Calculated properties

Calculations on the (1 1 0) facet of Ir$_5$Sc$_2$SiB$_2$ in P4/mbm (top layer a half layer of Si, then ScIr$_2$) with DFT (r2SCAN) yield an isotropic part of the surface stress tensor (positive for tension) of 3.3 N/m.